* SrLaPt2P2 in P-3m1, no. 164: SOGGA atomic volume 20.8 Å³/atom
* MgPbSeS in P1, no. 1: r2SCAN frequency of the lowest Γ-point optical mode (negative values denote imaginary frequencies) 22.46 cm⁻¹
* Ca2SrBr6 in P-62m, no. 189: vdW-DF2 E_form -2.35 eV per atom
* NbZrSnSe6 in R3, no. 146: HSE06 DOS within ~0.2 eV of EF 0.214 states/eV per atom
* TlSbF6 in R-3m, no. 166, shear strain of +3% between the [1-100] and [11-20] directions: PBEsol computed lowest direct bandgap 4.493 eV
* TiSnO4 in I-4m2, no. 119, (001) in-plane biaxial strain of +4.5%, no out-of-plane cell relaxation: rigid-ion Morse (force field) E_strain 61.43 meV/atom, average in-plane stress (tensile positive) 15.47 GPa
* LaZn2InGe in Imm2, no. 44: r2SCAN E_form -0.48 eV per atom
* CaCuF6 in R-3, no. 148, (0001) in-plane biaxial strain of +1.6%, no out-of-plane cell relaxation: PBEsol magnetic moment 0.12 μB per atom
* Ag2Ga2SeSTe2 in C2, no. 5, (001) in-plane biaxial strain of +1%, no out-of-plane cell relaxation: LDA E_strain 1.941 meV/atom, average in-plane stress (tensile positive) 1.214 GPa
* Sc3GaO in Pmmm, no. 47: r2SCAN+D3(BJ)-ATM DOS within ~0.2 eV of EF 0.494 states/eV per atom, polarization-averaged intraband plasma energy 3.379 eV, orientation-averaged ρλ product 17.53 10⁻¹⁶ Ω m², E − E(Pm-3m) 97.70 meV/atom
* NaBrF2 in P6_3/mmc, no. 194: TM hole effective mass (harmonic mean over directions) 1.288 m0
* ZrZnCu4 in F-43m, no. 216: HSE06 E_form -0.14 eV per atom
* PbZnSeTe in Cc: LDA incompressibility 36 GPa
* LaNiPdAs2 in I-4m2, no. 119: PBEsol atomic volume 17.9 Å³/atom
* NbFeNiSi2 in I-4m2, no. 119: HSE06 DOS within ~0.2 eV of EF 0.380 states/eV per atom, Hill shear modulus 116.5 GPa, VRH-averaged elastic modulus E 297.6 GPa, stiffness matrix element C11 358.1 GPa, stiffness matrix element C12 157.6 GPa, stiffness matrix element C13 147.2 GPa
* WMo8 in I4/mmm, +3.6% biaxial strain in the (100) plane: PBEsol DOS within ~0.2 eV of EF 0.652 states/eV per atom, E_strain 64.61 meV/atom, average in-plane stress (tensile positive) 17.56 GPa
* Lu3Bi2SbO6 in C2/m, no. 12: HSE06 E_form -2.40 eV per atom
* V6RhSi in Pm-3, no. 200: HSE06 isotropic Poisson ratio (VRH) 0.310, speed of sound (longitudinal, polycrystalline) 7.209 km s⁻¹, transverse sound velocity vt of the polycrystalline aggregate 3.782 km s⁻¹, Debye temperature from elastic constants 537.1 K
* Fe2C in I4/mcm, no. 140: r2SCAN DOS within ~0.2 eV of EF 0.720 states/eV per atom, spin polarization around the Fermi energy -10.04 %, largest atomic spin magnetic moment 2.371 Bohr magnetons
* Ta2Ge3 in I4/mmm, no. 139: LDA atomic volume 15.8 Å³/atom
* ZrNb2WP4 in Pmm2: r2SCAN+SOC DOS within ~0.2 eV of EF 0.366 states/eV per atom
* TlSrFCl2 in P21/m: LDA computed lowest direct bandgap 4.006 eV
* Sc2S2Se in Immm, no. 71: HSE06 computed energy band gap 2.15 eV
* AuAl in P4/nmm, no. 129: r2SCAN+D3(BJ) DOS within ~0.4 eV of EF 0.262 states/eV per atom
* TiW3Si8 in Pmmm: PBEsol DOS within ~0.4 eV of EF 0.243 states/eV per atom, Hill shear modulus 172.7 GPa, VRH-averaged elastic modulus E 406.2 GPa, isotropic Poisson ratio (VRH) 0.176, speed of sound (longitudinal, polycrystalline) 7.198 km s⁻¹, transverse sound velocity vt of the polycrystalline aggregate 4.515 km s⁻¹
* Au2HgSnS3Te in Cm: rev-vdW-DF2 E_form -0.11 eV per atom
* MgScIrPt in F-43m: SCAN+rVV10 (remark: doubtful) DOS within ~0.2 eV of EF 0.218 states/eV per atom
* TiMo4AlC2 in P-6m2, no. 187: PBEsol (remark: without LO-TO splitting) highest-frequency Γ mode without LO–TO splitting 669 cm⁻¹
* CaYIr4 in F-43m, +3% biaxial strain in the (001) plane: r2SCAN frequency of the lowest Γ-point optical mode (negative values denote imaginary frequencies) 46.45 cm⁻¹
* CaAu4P2 in R-3m, no. 166: MACE-MPA-0 (machine-learned potential) Hill shear modulus 6.04 GPa, VRH-averaged elastic modulus E 17.55 GPa, stiffness matrix element C11 66.81 GPa, stiffness matrix element C12 55.93 GPa, stiffness matrix element C13 61.11 GPa, stiffness matrix element C33 78.08 GPa
* D03 Fe3Ge, uniaxial strain ε = -1.2% along [111]: MACE-MPA-0 (machine-learned potential) (remark: without LO-TO splitting) highest-frequency Γ mode without LO–TO splitting 256 cm⁻¹
* CaInAlGe2 in P3m1, no. 156: PBEsol stiffness matrix element C33 80.42 GPa, stiffness matrix element C44 29.28 GPa, polarization-averaged intraband plasma energy 2.310 eV, free-carrier plasma energy in the c direction 1.833 eV, orientation-averaged ρλ product 58.56 10⁻¹⁶ Ω m², bulk resistivity × MFP, basal plane 50.46 10⁻¹⁶ Ω m²